Simulation summary

When one Ru atom on free-standing pristine monolayer 1T-PtS2 (at the transition state for passing through) is calculated with r²SCAN+rVV10, the distance from the sheet's mid-plane is 0.49 Å, the Bader charge of Ru is 0.73 e, the Hirshfeld moment of Ru is 0.00 μB, the net spin moment is 0 μB, the shortest Ru-S distance is 2.16 Å and the shortest Ru-Pt distance is 2.55 Å.

When one Na atom on free-standing graphene with a divacancy rebuilt as three pentagons and three heptagons (at the transition state for passing through) is calculated with r²SCAN+rVV10, the distance from the sheet's mid-plane is 0.00 Å, the Bader charge of Na is 0.79 e, the Hirshfeld moment of Na is 0.00 μB, the net spin moment is 0 μB, the shortest Na-C distance is 1.79 Å and the deformation energy of the sheet is 2.99 eV.

We ran r²SCAN+rVV10 on one V atom on free-standing monolayer h-BN with a single B vacancy (where it lands) (remark: this method missed its lab check) and found that its distance from the sheet's mid-plane is 1.14 Å.

We ran r²SCAN+rVV10 on one Hf atom on a free-standing trigonal-prismatic (1H) MoS2 monolayer with two adjacent S top-bottom pairs missing (adatom at its binding site) (remark: this method missed its lab check) and found that its distance from the sheet's mid-plane is 1.84 Å.

When one Li atom on defect-free freestanding single-layer 1H-WS2 (at the saddle point for penetration through the sheet) is calculated with r²SCAN+rVV10, the distance from the sheet's mid-plane is 0.00 Å, the Bader charge of Li is 0.79 e, the Hirshfeld moment of Li is 0.03 μB, the net spin moment is 1 μB, the shortest Li-W distance is 2.16 Å and the shortest Li-S distance is 2.32 Å.

We ran r²SCAN+rVV10 on atomic argon (one atom) on free-standing single-layer graphene with one V_C defect (at the transition state for permeation) and found that its distance from the sheet's mid-plane is 0.05 Å, its lateral distance from the defect's centre is 0.20 Å, its Bader charge of Ar is 0.19 e, its shortest distance from the guest Ar to the sheet's C is 1.87 Å, its widening of the opening (mean in-plane move of the nearest atoms away from the guest) is 0.39 Å and its largest displacement of an atom of the sheet is 1.06 Å.

When Sc single atom on pristine 2D hexagonal bilayer SiO2, free-standing (adatom at its binding site) is calculated with r²SCAN+rVV10 (remark: this method missed its lab check), the distance from the sheet's mid-plane is 2.56 Å.

When an isolated Nb atom on suspended single-layer h-BN with a V_B defect whose 3 nearest-neighbour atoms are replaced by O (at the saddle point for penetration through the sheet) is calculated with r²SCAN+rVV10, the distance from the sheet's mid-plane is 0.08 Å, the Bader charge of Nb is 1.45 e, the Hirshfeld moment of Nb is 0.80 μB, the net spin moment is 1 μB, the shortest Nb-O distance is 1.93 Å and the shortest Nb-B distance is 2.12 Å.

We ran rev-vdW-DF2 on single Pt atom on free-standing ML 1H-NbS2 with one empty S column (adatom at its binding site) (remark: the same calculation in r2SCAN+rVV10 missed its lab check) and found that its distance from the sheet's mid-plane is 1.25 Å.

We ran r²SCAN+rVV10 on one Li atom on an ideal, vacancy-free GaS ML membrane (freestanding) (adatom at its binding site) (remark: this method missed its lab check) and found that its distance from the sheet's mid-plane is 3.66 Å.

When a single Ru adatom on free-standing pristine graphene under 6% biaxial tensile strain (adatom at its binding site) is calculated with r²SCAN+rVV10 (remark: this method missed its lab check), the distance from the sheet's mid-plane is 1.63 Å.

When a single Ag adatom on free-standing pristine graphene under 2% biaxial tensile strain (at the saddle point for penetration through the sheet) is calculated with r²SCAN+rVV10, the distance from the sheet's mid-plane is 0.62 Å, the Bader charge of Ag is 0.59 e, the Hirshfeld moment of Ag is 0.08 μB, the net spin moment is 1 μB, the shortest Ag-C distance is 2.03 Å and the deformation energy of the sheet is 13.49 eV.